First-principles data

Task: estimate the DFT-PBEsol result for RbLiMoO₄ (space group P31c) (remark: doubtful).
Answer: CBM effective mass 4.47 mₑ

Task: estimate the DFT-PBEsol result for GaSeS (space group P1).
Answer: computed lowest direct bandgap 0.814 eV

Task: estimate the DFT (LDA) result for CuNi (space group Pmma) (same cell size and shape as CuPt).
Answer: magnetization M 0.16 μB/atom

Q: What does DFT-PBEsol give for V₂GeO₆ (space group C2/m) (ferromagnetic (010) sheets with alternating magnetization)?
A: The near-Fermi-level density of states (DOS, window half-width ≈ 0.4 eV) is 0.576 states/eV per atom, the maximum site-projected spin moment is 0.739 μB and the relative energy vs. FM start is 25.87 meV per V atom.

Q: What does r²SCAN+rVV10 give for C₂H₈ClNOPb (space group P-1)?
A: The formation energy per atom is -0.14 eV/atom.

Q: What does DFT-PBEsol give for La₂Cu₂Zn (space group Immm)?
A: The V/N is 21.0 Å3/atom.

Task: estimate the hybrid DFT (HSE06) result for SnPtS₃Te (space group P3m1) (+0.8% uniaxial strain parallel to [11-20]).
Answer: computed bandgap energy 0.00 eV

Task: estimate the hybrid DFT (HSE06) result for NiCuH₆ (space group R-3).
Answer: computed bandgap energy 0.00 eV